Computed values

amorphous SiCN:H dielectric whose H atomic fraction is 39% (represented by Si36N22C28H54), reaction Si-N + CH3OH → Si-OCH3 + H-N of one molecule with one Si-N bond, one site selected for a low-lying product, d(Si–N) = 1.79 Å, ∠Si–N–Si = 112° and 127° involving this bond, attacked Si with 4 N neighbors, leaving N with 3 Si by PBE0-D3(BJ) on r²SCAN+rVV10 geometries (remark: not checked against measurements; the glass is a bond-switching model) -> E(pre-reaction complex) − E(empty glass) − E(free molecule) -0.50 eV